First-principles data

Compound, System, Theory, Remark, Result
transition state for the gas-phase ligand-exchange reaction WOCl₄ + Ga(CH₃)₃ → WO(CH₃)Cl₃ + Ga(CH₃)₂Cl, "spin multiplicity 1, reaction step 2/2", ωB97X-D3(BJ), -, imag. freq. (abs. value) 50 cm-1; total Hirshfeld charge of the reactant 1 fragment -0.12 e
amorphous Ga-Zn-O with Ga:Zn = 1:1, "O atom (neighbours Ga at 1.84 Å (which has 4 O), Ga at 1.85 Å (4 O), Zn at 1.93 Å (4 O); 3.76 Å from the defect) at an O vacancy (charge +2; the missing O was bonded to 2 Ga and 1 Zn; nearest metals Ga at 1.9 Å, Zn at 2.0 Å, Ga at 2.7 Å, Ga at 3.3 Å and Zn at 3.4 Å), broadened by 1 eV, energy scale aligned to the experimental peak of ZnO", LAK with a full core hole on r²SCAN geometries, not checked against measurements; a learned potential made the glass, O K-edge XAS peak cross-section (1st of 3 peaks) 1.28 Mb; peak absorption cross section at the oxygen K edge (2nd peak out of 3) 0.39 Mb; O K-edge XANES peak cross-section (peak 3 of 3) 0.39 Mb
BaF2(111), "reaction Ba(CH3)* + F* + Al(CH3)3(g) → Ba(CH3)2* + AlF(CH3)2(g) at a top Ba atom (originally bonded to 7 F), 1.48 nm² cell", rev-vdW-DF2//r²SCAN+rVV10, not checked against measurements, ligand uptake energy (negative = exothermic) 1.03 eV
the gas-phase protolysis RhCl3 + CH3SH → Rh(CH3S)Cl2 + HCl, -, PW6B95-D3(BJ)//ωB97X-D3(BJ), the same calculation in ωB97M-V missed its lab check on transition metals' reaction enthalpies; a ground state's spin is unsure, Δ_rH(298 K) -83.1 kJ mol⁻¹
interstitial B near the Si₄O₅N₂/Si(001) interface, "0.5 Å into the amorphous Si4O5N2 from interface 2, bonded to 1 O + 2 Si at charge +1, bonded to 1 N + 1 O + 1 Si at charge -1", r2SCAN, one site in one model; shallow levels aren't counted; its depth differs with its charge, single stable charge state over the full range of E_F in the Si gap 1 e
clean Pd(111) surface, "Mo atom (bonded to 6 C, and to Pd of the surface) of intact adsorbed Mo(CO)6, surface concentration Γ = 0.95 nm⁻²", RPBE ΔSCF on r²SCAN+rVV10 geometries, "its lab check passed, but had no case like this; its calibration, in a metal, may not carry over; at best metastable, as a reacted form is lower; less sure for a transition metal in a compound", Mo 3d5/2 core-level binding energy relative to E_F (calibrated against one experimental peak) 227.83 eV
single Ag atom adsorbed at a close-packed step of Au(100), -, PBEsol, the same calculation in r2SCAN+rVV10 missed its lab check on barriers, "E_a for hopping on the upper terrace 0.608 eV; hop barrier for an adatom attached at the step's foot, moving along the step 0.391 eV; E_a for step descent by hopping (initial state at the upper step edge) 0.773 eV; Ehrlich–Schwöbel barrier via hopping (saddle-point energy at the step minus that on the terrace) 0.159 eV; step-edge exchange barrier for downward transport, referenced to the adatom at the upper edge 0.666 eV; E_ES (exchange), descent saddle relative to terrace saddle 0.053 eV"
amorphous Ga-Zn-O with Ga:Zn = 1:5, "O atom (bonded to 4 Zn; 2.62 Å from the defect) at interstitial H (charge +1; as a hydroxyl; nearest metals Zn at 2.4 Å, Zn at 2.4 Å, Zn at 2.5 Å, Zn at 2.6 Å and Zn at 2.8 Å)", LAK on r²SCAN geometries, such values missed their lab check; a learned potential made the glass; includes a lasting rearrangement of the glass, ¹⁷O quadrupole coupling constant (C_Q) 2.10 MHz
exchange reaction In(CH₃)F₂(g) + Al(CH₃)₃(g) → In(CH₃)₂F(g) + Al(CH₃)₂F(g), -, PBE0-D3(BJ)//ωB97X-D3(BJ), not checked against measurements, Δ_rH(298 K) -117.7 kJ mol⁻¹
N at the Σ3 (111)[1-10] symmetric tilt grain boundary (coherent twin) in fcc Ir, "interstitial, 3.12 solute atoms per nm²", r²SCAN + Landauer transport, this method missed its lab check on pure metals' clean boundaries; may not be converged, added area-specific resistance vs. the undoped boundary 0.231 fΩ m²; ASR (area-specific resistance) 0.329 fΩ m²; 1 − T̄ (T̄ = mean electron transmission probability) 38.3 %; Landauer G/A 1.165 ×10¹⁵ S/m²
splitting of Co(CO)₃(NO)* into Co(CO)₂(NO)* and CO* on the silicon-terminated (111) face of CoSi₂ already carrying 8.1 adsorbed hydrogen atoms per square nanometer, supercell area of 1.12 nm², RPBE//rev-vdW-DF2, "the layer rearranges into a lower form than its reference; counts from the reactant's rearranged layer; the top may be too high, as its layer is in a higher form than the reactant's; the reactant is unbound in this method, so this means little", reaction barrier measured from the adsorbed reactant 1.20 eV
bare rutile TiO₂(110), "reaction H2O → OH* + H* (dissociative adsorption), 1.15 nm² supercell", transition-state theory on r²SCAN+rVV10, this method missed its lab check on barriers; sensitive to the slab's thickness, "log10 k (s⁻¹) for barrier crossing from the adsorbed state, 100 °C 11.3; log10 k (s⁻¹) for barrier crossing from the adsorbed state, 200 °C 11.5; log10 k (s⁻¹) for barrier crossing from the adsorbed state, 300 °C 11.7; log10 k (s⁻¹) for barrier crossing from the adsorbed state, 400 °C 11.8"